Calculated properties

Task: estimate the Eliashberg theory (on r²SCAN's linear response, with PBEsol's spin-orbit correction) result for TaNbC2 (space group R-3m).
Answer: coherence length without defects in r2SCAN, with any correction for spin-orbit coupling 44 nm, product of λ and the phonons' mean square energy in r2SCAN, with any correction for spin-orbit coupling 1264 meV² and logarithmic mean energy of the phonons that couple 22.9 meV